DFT results

[r2SCAN+rVV10] CuAl5Te8 [C2]: average electron effective mass = 0.29 m₀
[r2SCAN+rVV10] K2MgHf2Se6 (potassium magnesium hafnium selenide) [C2/m]: average electron effective mass = 0.74 m₀
[r2SCAN meta-GGA] V2Co2GaSb (vanadium cobalt gallium antimonide) [I-42d]: average electron effective mass = 0.67 m₀
[r2SCAN+rVV10] C14H6Ag2N2NiO10 [P-1]: average electron effective mass = 4.00 m₀